overall reaction Mo(C6H6)2(g) + 18 N2H4(g) → Mo(s) + 12 HCN(g) + 24 NH3(g) by CCSD(T) with measured sublimation enthalpies → change in enthalpy on reaction, ΔH, at 298 K -16.76 eV
reaction Ni(dmap)2(g) + 9/2 AlH3(N(CH3)3)(g) → NiAl3(s) + 3/2 AlH2(dmap)(g) + 1/2 Hdmap(g) + 9/2 N(CH3)3(g) + 5 H2(g), Hdmap: 1-dimethylamino-2-propanol, dmap: 1-dimethylamino-2-propoxide by ωB97M(2) with measured sublimation enthalpies and rev-vdW-DF2's formation energy of the solid (remark: the same calculation in ωB97M-V missed its lab check) → change in enthalpy on reaction, ΔH, at 298 K -2.30 eV
the reaction Sc(acac)3(g) + SiH4(g) → ScSi(s) + 9/2 C2H2(g) + 6 CO(g) + 8 H2(g), acac: acetylacetonate by ωB97M-V with measured sublimation enthalpies and rev-vdW-DF2's formation energy of the solid (remark: this method missed its lab check) → change in enthalpy on reaction, ΔH, at 298 K 20.96 eV
the reaction Co(tmeda)Cl2(g) + CH3CH2OH(g) → Co(s) + tmeda(g) + CH3CHO(g) + 2 HCl(g), tmeda: tetramethylethylenediamine by ωB97M(2) with measured sublimation enthalpies (remark: the same calculation in ωB97M-V missed its lab check) → change in enthalpy on reaction, ΔH, at 298 K 2.29 eV
reaction Ir(hfac)(CO)2(g) + 4 H2O(g) → Ir(s) + CF3CHO(g) + 2 CO2(g) + 3 CO(g) + 5/2 H2(g) + 3 HF(g), hfac: hexafluoroacetylacetonate by ωB97M(2) with measured sublimation enthalpies (remark: the same calculation in ωB97M-V missed its lab check) → change in enthalpy on reaction, ΔH, at 298 K 2.06 eV
the reaction Rh(EtCp)(chd)(g) + 2 chd(g) → Rh(s) + 3 C6H6(g) + 7/2 C2H2(g) + 4 H2(g), chd: 1,3-cyclohexadiene by ωB97M(2) with measured sublimation enthalpies (remark: the same calculation in ωB97M-V missed its lab check) → change in enthalpy on reaction, ΔH, at 298 K 7.32 eV
the reaction Ru(hfac)2(CO)2(g) + 7/9 (CH3)3CNH2(g) → Ru(s) + 4 CF3CHO(g) + 13/9 CH3CCH(g) + 7/9 HCN(g) + 2 CO(g), hfac: hexafluoroacetylacetonate by ωB97M-V with measured sublimation enthalpies (remark: this method missed its lab check) → change in enthalpy on reaction, ΔH, at 298 K 7.14 eV
reaction Ni(Me-amd)2(g) + 7 CH3CH(CH3)OH(g) → Ni(s) + 7 CH3C(CH3)O(g) + 2 N2(g) + 8 CH4(g), Me-amd: N,N'-dimethylacetamidinate by CCSD(T) with measured sublimation enthalpies → change in enthalpy on reaction, ΔH, at 298 K -3.15 eV